Simulation summary

crystal	space group	system	functional	result
Al3BAs4	R3m	-	LDA	calculated smallest direct gap 0.386 eV
ZrMoNi2Si4	P4mm	-	PET-OMat-S (machine-learned potential)	bulk modulus 152 GPa
K6H2ClF3	Cm	-	PBEsol	static permittivity 8.0
MnCu4S5	I-4	+1% biaxial strain in the (001) plane	PBEsol	density of states within about 0.2 eV of the Fermi level 0.441 states/eV per atom; spin polarisation near the Fermi level 40.95 %; largest spin moment on one atom 1.591 μB; energy relative to the unstrained cell 0.837 meV/atom; mean in-plane stress, positive in tension 0.806 GPa